First-principles data

Calculations on the gas-phase oxidative addition TaHCp2 + Si2H6 → TaH(SiH3)2Cp2 with PBE0-D3(BJ)//ωB97X-D3(BJ) (remark: the same calculation in ωB97M-V missed its lab check on activation energies; spin-contaminated; strong spin-orbit coupling is left out) yield a ΔH‡(298 K) relative to separated reactants on the singlet surface of 22.7 kJ/mol.
Calculations on the gas-phase protolysis TaH(NH2)2Cp2 + NH3 → Ta(NH2)3Cp2 + H2 with ωB97X-D3(BJ) yield an entropy of activation at 298 K and 1 bar (singlet pathway, from separated reactants) of -152.6 J/(mol K) and a ZPE contribution to ΔH‡ relative to the separated reactants on the singlet surface of -8.4 kJ/mol.
Calculations on randomly placed Ga atoms on Al sites in tetragonal CuAl2 (copper dialuminide) [I4/mcm, tetragonal] (Al-site fraction 9%, overall site fraction 6.2/100) with DFT (PBEsol) yield a density ρ of 4.78 g/cm3 and a relative volume difference from the pristine crystal with the same number of sites (uncertain by 0.5 percentage points or more) of 0.3 %.
Calculations on the band of the antisymmetric Si-O stretch of O bonded to two Si (one mode per cell) at the reacting site before the step O-SiMe3* + GaMe3 → O-GaMe2* + SiMe4 (earlier: SiMe3(NMe2) binds at O-H and loses NMe2 as HNMe2) on α-cristobalite SiO2(101) with 4.9 single silanols per nm² (1.6 nm² cell) with DFT (PBEsol) yield an average bond length for the stretching mode of 1.637 Å.
With HSE06 hybrid DFT, we obtain for Ti on Hf's site next to interstitial F in monoclinic HfO2 [P21/c] (charge -2, spin 1/2, about C1 symmetry, nucleus: Hf with 7 O at 2.02 to 2.27 Å, 3.34 Å from the atom with the most spin) (remark: hardly checked against measurements for such a metal; the isotropic part lacks core polarization) an A_iso(¹⁷⁷Hf) of 4.23 MHz and a ¹⁷⁷Hf anisotropic hyperfine parameter b (A∥ = a + 2b) of -0.14 MHz.
With HSE06 on r2SCAN geometries, we obtain for a Ga atom (neighbours O at 1.85, 1.87 and 1.90 Å; nearest metal Ga at 3.23 Å; 2.91 Å from the defect) with the most spin in its sphere at an O vacancy holding one H (charge 0; as H on metal; the missing O was bonded to 2 In, 1 Ga and 1 Zn; nearest metals In at 1.9 Å, In at 2.5 Å, Zn at 2.6 Å, Ga at 2.9 Å and Zn at 3.4 Å) in low-density non-crystalline InGaZnO4 (mass density 4.75 g/cm³) (remark: a learned potential made the glass; it may ionize in a larger cell; this form is never the stable one in HSE06) an atomic s spin population ρs in the PAW sphere of 0.139 electrons, an on-site p spin magnetisation within the PAW radius of 0.081 electrons and an atomic d spin population ρd within the PAW radius of 0.009 electrons.
Calculations on interstitial H in amorphous Sn-Zn oxide (Sn:Zn = 1:1) (mean over sites) with HISS (remark: a learned potential made the glass; leaves out levels buried in the valence band, so may be too shallow) yield an occupied KS level of H measured from the conduction-band minimum, q = -1 of -2.67 eV.
With optB86b-vdW, we obtain for a heterostructure of monolayer WSe2 on polar monolayer CuBiP2Se6 (2×2/1×1 interface, polar sheet strained to commensurability, its P toward WSe2, Cu-side contact) (remark: not checked against measurements; sensitive to the choice of valence shells) an interlayer cohesive energy of 20.99 meV Å⁻² and a vdW gap d_vdW (atomic plane to atomic plane) of 3.310 Å.
With RPBE, we obtain for the near-interface indium dangling bond (backed by two phosphorus atoms and one oxygen atom) in a stack of Al2O3 on indium-terminated InP(001) (0.4 Å into the InP from interface 2, the lower cation-terminated (001) face of InP against Al2O3, total charge 0, reaction: In• + HCl → In-Cl + H) (remark: one path at one site in one model; the released atom ends up bonded, not free; may include a change elsewhere in the stack; not checked against measurements) an activation energy of the forward reaction of 0.27 eV, a reverse energy barrier of 1.47 eV and a reaction energy (negative = exothermic) of -1.19 eV.
Calculations on monoclinic (P21/c) HfO2 with Ca on 3.12% of the cation sites, compensating vacancies on 1.56% of the O sites and uncompensated vacancies on 1.56% of the O sites (stress-free, one quasi-random Hf31CaO62 cell) with HSE06 hybrid DFT (remark: not checked against measurements) yield a mean static k value at fixed strain of 16.9, a mean optical dielectric constant of 4.35, a smallest eigenvalue of the static εr tensor at zero strain change of 14.4, an intermediate principal clamped static permittivity ε^S of 17.5 and a largest principal static εr at constant strain of 18.8.
With r2SCAN meta-GGA, we obtain for a Ga atom (bonded to 5 O; to 4 O without the defect; 3.98 Å from the defect) at interstitial H (charge -1; as H on metal; nearest metals Ga at 1.6 Å, Ga at 1.8 Å, Ga at 2.8 Å, Ga at 2.8 Å and Ga at 3.0 Å) in a-Ga2O3 (remark: such values missed their lab check; a learned potential made the glass; usually not the lowest form at this charge; includes a lasting rearrangement of the glass) a ⁷¹Ga quadrupole coupling C_Q (eQV_zz/h) of -15.8 MHz and a ηQ of 0.42.
With CCSD(T) with measured sublimation enthalpies and rev-vdW-DF2's formation energy of the solid, we obtain for the reaction TiBr4(g) + 3 SiH3N(CH3)2(g) → TiSi(s) + 3 HN(CH3)2(g) + 2 SiBr2(g) + 3 H2(g), per TiBr4 consumed a ΔrH(298 K) of 3.56 eV.
Calculations on a Sb substitutional on Ti in cubic TiC (titanium(IV) carbide) [Fm-3m, cubic] with optB86b-vdW on r2SCAN geometries (remark: not checked against measurements) yield a dissolution energy of Sb with elemental bulk Sb and Ti as reference states of 7.10 eV.
With HSE06 ΔSCF on r2SCAN geometries, we obtain for interstitial Rh in 4H-carborundum (4H polytype, charge -1, atom: C with 4 Si at 1.75 to 2.03 Å and 1 Rh at 2.07 Å, 2.1 Å from the defect) (remark: such values missed their lab check) a C 1s core-level shift relative to the same site in the perfect crystal of -0.53 eV and a C 1s core-level binding energy shift relative to the average over C sites in the perfect crystal of -0.51 eV.
With LC-ωPBE-D3(BJ)/SMD//B3LYP-D4, we obtain for low-k OSG hydrolysis in water with NH3 assisting (cluster Si(CH3)2(OH)-OSi(OH)3, Si-O bond broken) (3 extra explicit H2O, [etchant] = 1 M, associative pathway) (remark: this method missed its lab check) a Gibbs energy of activation at 25 °C taken as the largest increase from the reactants or any preceding minimum of 90.8 kJ/mol and a decadic logarithm of the Eyring–Polanyi rate per bond in s⁻¹ at 25 °C with etchant at 1 mol dm⁻³ of -3.1.
With HSE06 hybrid DFT, we obtain for interstitial Li neighboring a vacancy in Si (elemental silicon) (energetically preferred configuration in each charge state) (remark: the spin is unsure) a hydrostatic strain-induced shift in formation energy for charge state q = +1 at ΔV/V = +1.5%, with EF at the valence band maximum of -59 meV, a strain-induced change in formation energy of the defect in charge state +1 with the Fermi level at the valence band maximum, most favourable orientation, (001) biaxial strain of +2% of -1 meV and a formation enthalpy change of the defect in charge state +1 with uniaxial loading along [110] to +1% strain, preferred orientation, Fermi energy at the valence-band edge of -24 meV.
With HSE06+D3(BJ)//r2SCAN+rVV10, we obtain for Nb_2 on bare Ge(100)-p(2×2) with tilted (buckled) dimers (lowest-energy isomer identified, without surface reaction) (remark: the same calculation in r2SCAN+rVV10 missed its lab check; may include a change of the surface itself; rests on an intact structure that is metastable against reacting with the surface) an energy per atom to break the cluster up completely into isolated adatoms on the surface of -0.11 eV, an E_detach (one atom to an isolated adatom) of -0.21 eV and an average binding energy per atom of the supported cluster, free-atom reference (positive = bound) of 5.42 eV.
Calculations on the etch step *OH + *OH → *O + H2O(g) (H2O forming from OH and a neighbouring OH; once the site has reacted with 2 HCl) on bixbyite-structured Y2O3 (111) surface without adsorbates (in-plane cell area of 1.94 nm²) with transition-state theory on RPBE//r2SCAN+rVV10 (remark: not checked against measurements; the initial surface may have a lower form; the products lie above the transition state; the saddle may be that of another motion) yield a log (base 10) of the elementary rate constant for barrier crossing, in 1/s, at a temperature of 25 °C of -19.9, a log (base 10) of the elementary rate constant for barrier crossing, in 1/s, at a temperature of 250 °C of -5.5 and a log (base 10) of the elementary rate constant for barrier crossing, in 1/s, at a temperature of 600 °C of 2.0.
With HSE06 ΔSCF on r2SCAN+rVV10 geometries, we obtain for a surface Si atom (bonded to 3 N and H; 0.3 Å below the adsorbate-free surface's top heavy atom) beside intact adsorbed Si2H6 on pristine (0001) facet of β-phase Si3N4 (0.67 nm⁻² coverage) (remark: its lab check passed, but had no case like this; the surface is metastable, as it has a lower form; at best metastable, as a reacted form is lower) a Si 2p3/2 binding energy (referenced to the vacuum level of the adsorbate-free surface, calibrated to one measured line) of 107.03 eV and a Si 2p3/2 binding energy shift relative to the substrate peak of 0.22 eV.
With rev-vdW-DF2//r2SCAN+rVV10, we obtain for the reaction O(surface) + 2 HCl(g) → 2 Cl(surface) + H2O(g) on rearranged form of bare monoclinic ZrO2(001), after replacing 5.6 O per nm² by 2 Cl each (1.07 nm² cell) (remark: not checked against measurements; a rebuilt layer, which a real surface needn't reach) an average reaction energy from zero to this coverage of -1.23 eV and a mean ΔE_rxn from 2.8 nm⁻² up to this coverage of -0.75 eV.
With HSE06-D3(BJ)//r2SCAN+rVV10, we obtain for the reaction NiI2* → NiI2(g) at the added Ni atom (originally bonded to 4 Cl) on NiCl2(10-14) slab with one more NiCl2 unit (cell area 1.44 nm²) (remark: not checked against measurements; a lower magnetic state may exist) an energy to desorb the etch product of 1.53 eV.
With r2SCAN+rVV10, we obtain for a onefold-coordinated O atom bonded to a single Si near the interface of amorphous SiO2 on monolayer MoS2 (1.1 Å into the amorphous SiO2 from interface 2, total charge 0, reaction: O-H + H′2 → O-H′ + HH′) (remark: one path at one site in one model; the same calculation in HSE06 missed its lab check) a reactant-state energy measured from the neutral passivated site and a gas-phase H2 molecule at infinite separation of -0.11 eV, an energy of the activated complex (ref. charge-neutral passivated site alone and free H2) of 2.84 eV and a FS energy vs. lone neutral passivated center and H2(g) of -0.11 eV.
Calculations on the gas-phase dissociative electron attachment e⁻ + Pt(MeCp)Me2(NH2) → Pt(MeCp)Me(NH2) + CH3⁻ with r2SCAN-D4//ωB97X-D3(BJ) (remark: not checked against measurements) yield a thermochemical reaction threshold ΔE(0 K) of 1.87 eV.
With rev-vdW-DF2//r2SCAN+rVV10, we obtain for the ligand transfer Cl* + Sn(acac)2 → acac* + SnCl(acac), which hands acac to a top Mg atom (originally bonded to 5 Cl) on MgCl2(10-14) (1.56 nm² cell) (remark: not checked against measurements) an energy of the deepest minimum found relative to the separated reactants of -1.72 eV and a reaction energy from the strongest-bound state located to the separated products of 1.13 eV.